Calculated properties

When Mg2In2O5 (space group R3m) is calculated with hybrid DFT (HSE06), the calculated energy gap is 2.9 eV.

When MgPtCuSn (space group F-43m) is calculated with hybrid DFT (HSE06), the calculated energy gap is 0.0 eV.

Measurements on S2Zr (P-3m1) find a band gap of 1.68 eV (n-type). When S2Zr (space group R-3m, rhombohedral) (under biaxial strain of +1% in the (0001) plane, other dimensions fixed) is calculated with HSE06+D3(BJ), the calculated energy gap is 1.5 eV.

We ran rSCAN on WRh3 (space group P63/mmc) and found that its calculated energy gap is 0.0 eV.